Simulation summary

Within PBEsol, Ga(Ir)^{×} (4-fold site) in tetragonal Ga4ZnIr3Ca2 (space group P-4m2) (30-atom supercell, referenced to the pure elements) is found to have a formation energy of 0.10 eV. Within HSE06+D3(BJ), a neutral W vacancy in NbWS3Se (space group Pm) (36-atom cell, from the pure elements) (remark: doubtful: it includes the strain energy of another functional's geometry) is found to have a formation energy of 6.20 eV. Va(Br)^{×} in tetragonal Ba2F2BrI (space group P4mm) (24-atom supercell, referenced to the pure elements) was studied in PBEsol, where its formation energy equals 4.17 eV. Within HSE06, Va(Cu)^{×} in triclinic In2CuSe3Cl (space group P1) (35-atom supercell, referenced to the pure elements) (remark: doubtful: it includes the strain energy of another functional's geometry) is found to have a formation energy of 1.72 eV. Within MS-PBEl, Va(In)^{×} (site 4 of 5) in monoclinic Al3In5Sb8 (space group Cm) (48-atom supercell, referenced to the pure elements) (remark: doubtful: it includes the strain energy of another functional's geometry) is found to have a formation energy of 2.06 eV. Within PBEsol, a neutral H interstitial in Ba2TiNbO6 (space group Fm-3m) (30-atom cell, from the pure elements) is found to have a formation energy of 1.66 eV. Within r²SCAN, Va(Zn)^{×} (site 2 of 6) in monoclinic Zn6S4SeTe (space group Cm) (36-atom supercell, referenced to the pure elements) is found to have a formation energy of 2.43 eV. Within SevenNet-l3i5 (machine-learned potential), Va(V)^{×} (next to 8 V) in cubic RuV7 (space group Im-3m) (supercell size: 32 atoms, chemical potential limit: Ru-rich) is found to have a formation energy of 1.99 eV. Within r²SCAN, Hg(i)^{×} in trigonal AlHgCsF6 (space group P312) (27-atom supercell, referenced to the pure elements) is found to have a formation energy of 0.39 eV. Within HSE06, a neutral Mo-on-Ta antisite (site 2 of 2) in ZrTa2MoS8 (space group Pmm2) (24-atom cell, from the pure elements) (remark: doubtful: it includes the strain energy of another functional's geometry) is found to have a formation energy of 0.98 eV. Within PET-OMAD-S (machine-learned potential), a neutral Te vacancy (site 1 of 4) in TiMo3Te8 (space group P-6m2) (36-atom cell, from the pure elements) (remark: doubtful: it includes the strain energy of another functional's geometry) is found to have a formation energy of 2.26 eV. Within MACE-MPA-0 (machine-learned potential), a neutral Zn vacancy (site 3 of 3) in Cu6Zn6In (space group C2/m) (26-atom cell, from the pure elements) is found to have a formation energy of 0.78 eV.